Calculated properties

We ran RPBE on Ta at the Mo Σ3 (112) symmetric tilt GB with [11̄0] tilt axis (bcc) (area per solute atom of 0.73 nm²) (remark: the same calculation in r2SCAN missed its lab check) and found that its solute binding energy at the most stable site relative to a substitutional site in bulk Mo, negative if bound is 0.03 eV. We ran DFT (r2SCAN) on Ti at the Mo(110)/TaN(0001) coincidence interface with Ta-terminated WC-type TaN (substituting on the most open Mo site, one solute atom per 1.05 nm², matched at 15:14 surface cells, rotated by 0.4°, TaN strained by 1.4% and -0.7%) (remark: not checked against measurements; an idealized interface, with no sites tried inside the TaN) and found that its energy change on moving the solute from a substitutional site in bulk Mo to the segregation site is 0.28 eV. We ran DFT (r2SCAN) on Ni at the coincidence interface of Mo(110) with Ti-terminated TiN(111) (substituting on the most compressed Mo site, one solute atom per 0.98 nm², matched at 14:13 surface cells, rotated by 0.8°, TiN strained by 0.2% and -2.7%) (remark: not checked against measurements; an idealized interface, with no sites tried inside the TiN) and found that its energy change on moving the solute from a substitutional site in bulk Mo to the segregation site is 0.07 eV. We ran DFT-PBEsol on Cl at the Mo(110)/Ru(0001) coincidence interface (solute coverage 1 atom per 1.05 nm², 15:16 coincidence cell, 24.7° rotation, Ru strained 3% and 0.9%) (remark: not checked against measurements; an idealized interface, with no sites tried inside the Ru) and found that its solute binding energy at the most stable site relative to a substitutional site in bulk Mo, negative if bound is -1.18 eV. We ran DFT (r2SCAN) on Zr at the coincidence interface of Mo(110) with Al-terminated α-Al2O3(0001) (substituting on the most open Mo site, one solute atom per 0.77 nm², matched at 11:4 surface cells, rotated by 7.1°, Al2O3 strained by 2.4% and -3.9%) (remark: not checked against measurements; an idealized interface, with no sites tried inside the Al2O3; the cell's two interfaces act on each other across the thin layer) and found that its energy change on moving the solute from a substitutional site in bulk Mo to the segregation site is -0.37 eV. We ran DFT (r2SCAN) on Si segregant at the coincidence interface between Mo(110) and β-Si₃N₄(0001) (substituting at the Mo site of greatest compression, areal density one solute per 1.05 nm², 15:2 cell matching, rotation angle 19.5°, Si₃N₄ in-plane strains of 3.6% and 1.5%) (remark: not checked against measurements; an idealized interface, with no sites tried inside the Si3N4) and found that its energy change on moving the solute from a substitutional site in bulk Mo to the segregation site is 1.08 eV. When Cu at the coincidence interface of Mo(110) with O-terminated α-quartz SiO2(0001) (substituting on the most compressed Mo site, one solute atom per 1.19 nm², matched at 17:6 surface cells, rotated by 4.7°, SiO2 strained by -0.9% and -4.3%) is calculated with DFT (r2SCAN) (remark: not checked against measurements; an idealized interface, with no sites tried inside the SiO2; the partner has distorted), the energy change on moving the solute from a substitutional site in bulk Mo to the segregation site is -0.61 eV. We ran DFT (r2SCAN) on the Ti atom at the Mo/Ta coincidence interface with Mo(110) ∥ bcc Ta(110) (solute coverage 1 atom per 0.63 nm², 9:8 coincidence cell, 19.5° rotation, Ta strained 1.1% and 1.1%) (remark: not checked against measurements; an idealized interface, with no sites tried inside the Ta; an atom of the conductor has entered the other material) and found that its solute binding energy at the most stable site relative to a substitutional site in bulk Mo, negative if bound is 0.13 eV.